Computed values

- θ-Al2O3 in C2/m, Ga on Al's site next to interstitial H, charge 0, spin 1/2, on the Al site with 4 O at a mean 1.77 Å, about C1 symmetry, nucleus: O with 1 H at 1.49 Å and 3 Al at 1.79 to 1.93 Å, 1.49 Å from the atom with the most spin: HSE (remark: this charge is never the stable one) ¹⁷O isotropic hyperfine coupling constant -145 MHz, anisotropic part b of the ¹⁷O hyperfine interaction (A∥ = a<sub>iso</sub> + 2b) -32.0 MHz, C<sub>Q</sub>(¹⁷O) 0.61 MHz, asymmetry of the EFG tensor 0.55, ∫(ρ↑ − ρ↓) dV over the atom's Voronoi cell 0.194 electrons, spin-up minus spin-down s occupation in the atom's PAW sphere 0.017 electrons
- ferroelectric orthorhombic HfO<sub>2</sub>, nitrogen-silicon pair (NO–SiHf), charge 0, spin 1/2, on the O site with 3 Hf at a mean 2.10 Å, about C1 symmetry, nucleus: O with 3 Hf at 2.01 to 2.16 Å, 2.88 Å from the atom with the most spin: PBEsol on HSE06 geometries (remark: this charge is never the stable one; the electron may be partly the host's own) ¹⁷O isotropic hyperfine coupling constant -5.23 MHz, anisotropic part b of the ¹⁷O hyperfine interaction (A∥ = a<sub>iso</sub> + 2b) -3.22 MHz, C<sub>Q</sub>(¹⁷O) 1.68 MHz, ∫(ρ↑ − ρ↓) dV over the atom's Voronoi cell 0.019 electrons